Formula, Space group, Case, Functional, Remark, Result
NpIr₂Si₂, P4/nmm, -, r2SCAN meta-GGA, -, ΔE_hull 10 meV/atom
Pt₂AuAl₄, C2/m, gold-197 Mössbauer spectra, r2SCAN meta-GGA, -, electric quadrupole splitting at the gold nucleus -4.28 mm/s; V_zz at the Au nucleus -38.5 ×10²¹ V/m²; EFG asymmetry parameter η at the Au site 0.55
Y₂CoIr₃, R3̄m, -, r2SCAN meta-GGA, -, V_zz at the Ir nucleus -23.8 ×10²¹ V/m²; EFG asymmetry parameter η at the Ir site 0.71; magnitude of e²qQ/h at the Ir site 469 MHz; highest NQR transition frequency for Ir 253 MHz
Cu₂HgGeTe₃S, Cm, -, r2SCAN+rVV10, -, rms vibrational amplitude of Ge in the a direction at 298 K 0.104 Å; rms vibrational amplitude of Ge in the b direction at 298 K 0.103 Å; rms thermal displacement of Ge atoms parallel to c at 298 K 0.099 Å; rms vibrational amplitude of Te in the a direction at 298 K 0.111 Å; rms vibrational amplitude of Te in the b direction at 298 K 0.107 Å; rms thermal displacement of Te atoms parallel to c at 298 K 0.111 Å
single-layer lead iodide contacted by 1T-TaSe₂, -, -, r2SCAN+rVV10, -, E_vac(with sheet) − E_vac(without sheet) -0.082 eV
bismuth (0001) on anti-CdI2-structured tantalum hemicarbide (0001), -, -, r2SCAN+rVV10, -, interfacial work of adhesion (bounded above by 2γ of the metal) 0.71 J/m^2
strontium peroxide (001) [I4/mmm] grown on GST124 (0001) [R3̄m], -, -, r2SCAN+rVV10 with HSE06 band edges, this method missed its lab check, conduction band discontinuity ΔE_c (positive if higher in SrO₂) 2.98 eV
Ba₆IrIn₂, P2₁/c, -, r2SCAN meta-GGA, -, V_zz at the Ir nucleus -2.96 ×10²¹ V/m²; EFG asymmetry parameter η at the Ir site 0.75; magnitude of e²qQ/h at the Ir site 58.3 MHz; highest NQR transition frequency for Ir 31.7 MHz
CaYAuSe3, P21/m, "Se vacancy, site 2e at 0.68 0.25 0.47", HSE06 hybrid DFT, further charges may be stable, transition level (+2/0) above E_v 0.05 eV; transition level (+2/0) below E_c 0.41 eV
SnGeTe₂, Pnma, -, r2SCAN with spin–orbit coupling, "The undoped crystal's own electrons and holes change the coefficient by 10 μV/K or more up to 10¹⁸ per cm³ at 300 K, up to 10¹⁹ at 600 K and up to 10²⁰ at 900 K, and the second set's often at heavier doping and lower temperature too. Those values, of which some even have their sign reversed, hang on the gap, and on giving electrons and holes the same relaxation time. r2SCAN usually makes a gap too narrow. HSE06 gives these bands a gap of 0.47 eV", "S (undoped, τ ∝ 1/DOS, 300 K) -295 μV K⁻¹; S (undoped, τ ∝ 1/DOS, 600 K) -196 μV K⁻¹; S (undoped, τ ∝ 1/DOS, 900 K) -160 μV K⁻¹"
Co₂P₂O₇, P2₁/c, at 300 K, r2SCAN+U, -, median mean free path (MFP) of heat-conducting phonons 3.6 nm; thermal-conductivity-weighted median phonon lifetime 1.2 ps
MnNi5, P-62m, -, r2SCAN with spin–orbit coupling, -, magneto-crystalline anisotropy energy density K_MCA 0.99 MJ/m³; anisotropy energy E_ani 0.068 meV per magnetic atom; magnetocrystalline anisotropy field μ₀H_A 2.0 T; κ (magnetic hardness) 0.91; upper bound on (BH)_max 299 kJ/m³
Bi₂(CO₃)₃, I2₁3, "neutral missing C atom (v(C)), C-rich", r2SCAN meta-GGA, -, energy of formation 5.69 eV
Y₂PtZn₁₆, R3m, -, r2SCAN meta-GGA, -, V_zz at the Pt nucleus -4.81 ×10²¹ V/m²; EFG asymmetry parameter η at the Pt site 0.00
CaLaGa₃OS₆, P2₁, -, r2SCAN meta-GGA, -, polaron effective mass m*_p (electron) 0.98 m_0
HgGeAsBr, P3m1, -, r2SCAN+rVV10, -, V_zz at the Hg nucleus -30.7 ×10²¹ V/m²; EFG asymmetry parameter η at the Hg site 0.00; magnitude of e²qQ/h at the Hg site 287 MHz; highest NQR transition frequency for Hg 144 MHz
RbEuTiO₄, P4/nmm, -, r2SCAN meta-GGA, -, on-site magnetic moment m_Eu 5.95 Bohr magnetons
cadmium iodide/bismuth triiodide vdW heterojunction, -, -, r2SCAN+rVV10 with HSE06 band edges, this method failed a lab check: barrier for holes, valence band discontinuity ΔE_v (positive if higher in BiI₃) -0.124 eV
AuBi, P6₃/mmc, gold-197 Mössbauer spectra, r2SCAN+rVV10, -, electric quadrupole splitting at the gold nucleus -1.25 mm/s; V_zz at the Au nucleus -11.8 ×10²¹ V/m²; EFG asymmetry parameter η at the Au site 0.00
CaZnOS, P63mc, "O on S's site, in the growth that favours it most", r2SCAN with HSE06 band edges, -, "E_f(q = 0, E_F = E_VBM) 0.72 eV"
takedaite (Ca₃(BO₃)₂), -, "Pr dopant on a Ca site (Pr(Ca)), in the growth that favours it most", r2SCAN with HSE06 band edges, -, formation energy with the Fermi level at midgap -0.43 eV
PbLu₂Br₂, R3̄m, -, r2SCAN+rVV10 shifted to the HSE06 gap, -, direct-transition absorption coefficient α(589 nm) 27 per μm
K2CrS3, C2/c, -, r2SCAN with spin–orbit coupling, -, local orbital moment on Cr with [0.65 0 1] as the spin quantisation axis -0.018 Bohr magnetons
Cu(NO₃)₂, P1̄, -, r2SCAN+rVV10, -, rms vibrational amplitude of Cu in the a direction at 298 K 0.085 Å; rms vibrational amplitude of Cu in the b direction at 298 K 0.101 Å; rms thermal displacement of Cu atoms parallel to c at 298 K 0.130 Å; rms vibrational amplitude of N in the a direction at 298 K 0.091 Å; rms vibrational amplitude of N in the b direction at 298 K 0.102 Å; rms thermal displacement of N atoms parallel to c at 298 K 0.109 Å